Within r²SCAN+rVV10, an α-In2Se3-type monolayer of Ga2Se3 (at -2% biaxial strain, uniform polarization reversal at fixed lattice, starting with the fourfold metal below and sixfold above, s is the path length over all atoms) (remark: not checked against measurements) is found to have an energy relative to the start at s = 2.18 Å of 70.1 meV per 5-atom cell.